rhombohedral perovskite AlLaO3, Mg_Al-F_O pair, charge 0, atom: Mg with 5 O at 1.95 to 1.99 Å and 1 F at 2.02 Å, part of the defect
functional: r²SCAN ΔSCF
remark: such values missed their lab check, which had only other elements; the frozen core may make Mg's shifts 10 to 20% too large
core-level Mg 2p binding-energy shift (relative to Mg on Al's site at charge -1): 0.47 eV
initial-state part of the Mg 2p shift (relative to Mg on Al's site at charge -1): 0.43 eV
final-state (screening) part of the Mg 2p shift (relative to Mg on Al's site at charge -1): 0.04 eV

NiSi (#62), Sb_Ni, chemical potentials bounded by the elemental phases or spontaneous vacancy formation, competing compounds not considered
functional: optB86b-vdW on r²SCAN geometries
remark: not checked against measurements
solution energy (Ni-rich, Sb from bulk Sb): 4.94 eV
solution energy (Si-rich, Sb from bulk Sb): 3.96 eV

the aqueous reaction Si(NH2)3(OSi(OH)3) + H3PO4 → Si(OH)(NH2)3 + Si(OH)3(OP(O)(OH)2), undissociated molecules at 1 mol/L in pure water, no explicit solvent
functional: PBE0-D3(BJ)/SMD//B3LYP-D4
remark: checked against only a few measurements
Gibbs energy of reaction at 25 °C: 16.6 kJ/mol

a-Al2O3 with OH coverage of 7.2 nm⁻², surface Al atom (bonded to 4 O; 3.0 Å below the adsorbate-free surface's top heavy atom) beside reacted ZrCp(NMe2)3 (turned into C11H24N3Zr (with H from the slab, on O)), θ = 0.45 nm⁻²
functional: PBEsol ΔSCF on r²SCAN+rVV10 geometries
remark: its lab check passed, but had no case like this; one small patch, and a learned potential made the glass; the surface is metastable, as it has a lower form; its calibration, in a metal, may not carry over; other products may be lower
core-level Al 2p3/2 binding energy (from the vacuum level of the adsorbate-free surface, calibrated to one measured line): 79.16 eV

ZrB2 (P6/mmm), Au migration by the interstitial mechanism
functional: PBEsol on r²SCAN geometries
remark: not checked against measurements; may not be converged with the cell's size; a lower path may be missing
solution energy at the highest saddle (against bulk Au): 13.69 eV

Ga in place of Ti at the head-to-tail 90° domain wall on (101) in tetragonal PbTiO3, charge -1, defect at (0.5, 0.5, 0.5) of the non-polar parent's cell, one defect per 89 Å² of wall
functional: r²SCAN on r²SCAN+rVV10 geometries
remark: not checked against measurements; the periodic cell distorts the wall's potential step; uncorrected for its images' field, which can attract the wall; a lower bound
highest overall climb for the wall to pass the defect (easier direction): 0.132 eV
highest overall climb for the wall to pass the defect (harder direction): 0.132 eV

a free-standing (010) film of 6 cation layers cut from polar orthorhombic (Pca21) Hf0.5Zr0.5O2, polar axis c, Hf and Zr in alternate planes, 2×1 cell, bare, doped with 2 La for Hf and 1 O vacancy per 53 Å² cell, dopants in the outermost cation layer
functional: r²SCAN+rVV10
remark: not checked against measurements; includes a lasting rearrangement of the host
solution energy (taking up hexagonal La2O3 and giving off monoclinic HfO2): -0.670 eV per La
change on doping in the vacuum-level step (face near the dopants minus far face): -2.21 eV

TiSi2 (#63), Hf_Si, lowest-energy inequivalent site
functional: optB86b-vdW on r²SCAN geometries
remark: not checked against measurements
solution energy (against bulk Hf and bulk Si): 0.97 eV

non-polar orthorhombic (Pbcn) HfO2 with Al on 6.25% of the cation sites and Nb on 6.25% of the cation sites, clamped to the polar phase's (001) plane at -2% biaxial strain, in its own lowest orientation, one quasi-random Hf28Al2Nb2O64 cell
functional: LDA
remark: not checked against measurements
energy relative to the polar Pca21 film: 46.8 meV per formula unit

C (Fd-3m), Mg on C's site next to interstitial H, charge 0, spin 1/2, about Cs symmetry, nucleus: C with 4 C at 1.47 to 1.56 Å, 1.47 Å from the atom with the most spin, mean of 2 alike
functional: DD-PBE0 on HSE06 geometries
isotropic ¹³C hyperfine coupling a: -10.4 MHz
axial ¹³C hyperfine coupling b (A∥ = a + 2b): 2.09 MHz
net spin on the atom (in its Voronoi cell): 0.010 electrons

zinc-blende ZnS (F-43m), P on S's site, charge 0, D2d but nearly Td symmetry, local vibrational mode: the only one, 2-fold degenerate, in a phonon gap
functional: r²SCAN
remark: the cell may be too small; may depend on the cell's size and k-points
share of the mode's kinetic energy (on the defect's P): 0.28
share of the mode's kinetic energy (on a Zn 2.32 Å from the defect's P, the highest in share of 4 such): 0.05
share of the mode's kinetic energy (on a Zn 2.32 Å from the defect's P, the 2nd highest in share of 4 such): 0.05
share of the mode's kinetic energy (on a Zn 2.32 Å from the defect's P, the 3rd highest in share of 4 such): 0.05
share of the mode's kinetic energy (on a Zn 2.32 Å from the defect's P, the 4th highest in share of 4 such): 0.05
share of the mode's kinetic energy (on a nearby S, the highest in share of 4 such): 0.04

reaction Pt(CH3)3Cp(g) + 2 HCHO(g) → Pt(s) + 4 C2H2(g) + 2 CO(g) + 5 H2(g)
functional: rev-vdW-DF2
remark: this method missed its lab check, putting depositions too far uphill
electronic reaction energy: 9.50 eV
reaction free energy with each gas at 1 bar (200 °C): 3.08 eV
reaction free energy with each gas at 1 bar (300 °C): 2.00 eV
reaction free energy with each gas at 1 bar (400 °C): 0.91 eV

the reaction Me-amd* + NH3* → HMe-amd* + NH2* on Co(0001), HMe-amd: N,N'-dimethylacetamidine, Me-amd: N,N'-dimethylacetamidinate
functional: harmonic transition-state theory on rev-vdW-DF2
remark: this method missed its lab check on barriers
log10 of the forward rate constant in s⁻¹ (200 °C, per site at unit coverages): 3.3
log10 of the forward rate constant in s⁻¹ (300 °C, per site at unit coverages): 4.7
log10 of the forward rate constant in s⁻¹ (400 °C, per site at unit coverages): 5.6
log10 of the backward rate constant in s⁻¹ (300 °C, per site at unit coverages): 9.2

GaN, H_i-Fe_Ga pair, ground-state configuration in each charge state
functional: r²SCAN
remark: not checked against measurements
transition level above valence band (+1/0): 1.03 eV
pressure coefficient of the transition level's height above the valence band (+1/0): 0 meV/GPa
pressure coefficient of the transition level's depth below the conduction band (+1/0): 35 meV/GPa

glassy Na2Si2O5, reaction Si-O + HF → Si-F + H-O of one molecule with one Si-O bond, typical-bond average, N = 3
functional: r²SCAN+rVV10
remark: barely checked against measurements; a learned potential made the glass; probably about 0.2 eV too low, to judge by coupled cluster on molecules; the search is unsure in glasses with a metal; includes the molecule's move from another atom, where it may react more easily; at some sites a higher saddle may lie on the way
activation barrier (from the molecule's lowest state beside the bond): 1.47 eV

HfO2(-111) (monoclinic, hydroxylated, terminal OH 2.3/nm², bridging OH 2.3/nm²), band of the Hf-O stretch of OH bonded to Hf (mixed with the torsion of OH bonded to Hf; one mode per cell) at the reacting site before the step OH* + MeSO3H → O3SMe* + H2O, in-plane cell area of 1.3 nm²
functional: PBEsol
remark: not checked against measurements; rough, from few k-points
infrared intensity (per cell, summed over both in-plane directions): 26 km/mol